First-principles data

r2SCAN+rVV10 predicts that monoclinic PtSe4 [P21/c] (at 600 K) has a median group speed of heat-carrying modes in the direction of best heat conduction of 1.9 km s⁻¹ and a median phonon lifetime (heat-carrying modes, κ_max direction) of 11 ps.
r2SCAN+rVV10 gives HgCdTe2 [Pnma] (at 300 K) a median group speed of heat-carrying modes in the direction of best heat conduction of 0.90 km s⁻¹ and a median phonon lifetime (heat-carrying modes, κ_max direction) of 5.6 ps.
r2SCAN+U+rVV10 predicts that CrOCl [Pmmn] (at 300 K) has a median group velocity of heat-carrying phonons along the direction of lowest thermal conductivity of 1.6 km s⁻¹ and a median relaxation time of heat-carrying phonons along the lowest-κ direction of 60 ps.
r2SCAN meta-GGA predicts that monoclinic AgRu(PO4)2 [C2/m] (at 600 K) has a median group speed of heat-carrying modes in the direction of best heat conduction of 2.5 km s⁻¹ and a median phonon lifetime (heat-carrying modes, κ_max direction) of 0.60 ps.
r2SCAN+U gives trigonal MgMnTeO6 [P-31c] (at 600 K) a median group speed of heat-carrying modes in the direction of best heat conduction of 3.2 km s⁻¹ and a median phonon lifetime (heat-carrying modes, κ_max direction) of 4.5 ps.
r2SCAN+rVV10 gives rhombohedral ScSb3Te6 [R-3m] (at 300 K) a median group speed of heat-carrying modes in the direction of best heat conduction of 1.3 km s⁻¹ and a median phonon lifetime (heat-carrying modes, κ_max direction) of 20 ps.
r2SCAN+rVV10 gives Sr3In2As4 [Pnnm] (at 600 K) a median group velocity of heat-carrying phonons along the direction of lowest thermal conductivity of 1.4 km s⁻¹ and a median relaxation time of heat-carrying phonons along the lowest-κ direction of 6.1 ps.
r2SCAN meta-GGA predicts that triclinic RbZnBP2O8 [P-1] (at 600 K) has a median group velocity of heat-carrying phonons along the direction of lowest thermal conductivity of 1.5 km s⁻¹ and a median relaxation time of heat-carrying phonons along the lowest-κ direction of 2.6 ps.